First-principles data

r²SCAN+U predicts that ZrNi₃O₅ (Pca2₁, orthorhombic) has an average volume per atom of 10.4 Å3/atom. DFT (r2SCAN) gives VMgLiO₄ (Cmcm, orthorhombic) a net spin moment of 0.00 μB/atom. r²SCAN+U predicts that Tc₃Ti₅Y₈O₂₈ (R3̄m, rhombohedral) has a net spin moment of 0.00 μB/atom. DFT (r2SCAN) gives PtRhCo₆ (P4/mmm, tetragonal) a B0 of 211 GPa. DFT-PBEsol predicts that Be₄MoTi (P6₃/mmc, hexagonal) has a B0 of 164 GPa. DFT (r2SCAN) predicts that Fe₉Mg₃O₁₅N (R3m, rhombohedral) has a max. atomic moment of 3.90 μB, a μ_0M_s of 0.98 T and an energy of the lowest non-ferromagnetic order relative to the ferromagnetic state of -256 meV per magnetic atom. DFT (r2SCAN) gives Bi₂Ra₆O₁₁ (I4̄, tetragonal) an E_form of -2.18 eV/atom. r²SCAN+rVV10 gives Ga₂Pt₂Te₅ (P3̄m1, trigonal) an E_form of -0.30 eV/atom.